Task: estimate the PBE+D3 result for a 2D form of monoclinic Ga$_{3}$InSe$_{4}$ [No. 8] (2 layers thick).
Answer: CBM effective mass 0.14 m_e

Task: estimate the r²SCAN+D3(BJ) result for rhombohedral BiI$_{6}$Sb [No. 148].
Answer: CBM effective mass 0.70 m_e

Q: What does DFT-PBEsol give for rhombohedral BiGa$_{2}$O$_{6}$Sc [No. 146] (remark: doubtful)?
A: The CBM effective mass is 0.67 m_e.

Task: estimate the r²SCAN+D3(BJ) result for a 2D form of rhombohedral cadmium chloride [No. 166] (2 layers thick).
Answer: CBM effective mass 0.42 m_e